DFT results

r2SCAN+rVV10 gives the reaction B-N + H2O → B-OH + H-N of one molecule with one B-N bond in H-containing amorphous SiBCN (8 at.% H, simulated as Si28B24N54C8H10) (at one 1.44 Å bond picked for a low product, with the attacked B bonded to 2 N and 1 C, and the leaving N to 1 H and 2 B at angles of 104° and 114° to the bond, in the product) (remark: the glass is a bond-switching model) a Bader charge of the attacked B of 2.19 e, a Bader charge of the leaving N of -1.58 e, a Bader charge of the molecule's O of -1.44 e and a Bader charge of the transferred H of 0.41 e.